Computed values

| Formula | Space group | Method | Interband ε2 (0.5 eV) | Interband ε2 (0.75 eV) | Interband ε2 (1 eV) | Interband ε2 (1.25 eV) | Interband ε2 (1.5 eV) | Interband ε2 (2 eV) |
|---|---|---|---|---|---|---|---|---|
| Nb$_3$CuAl$_3$Si$_2$ | P$\bar{6}$2m | r2SCAN meta-GGA | 20 | 26 | 25 | 27 | 37 | 27 |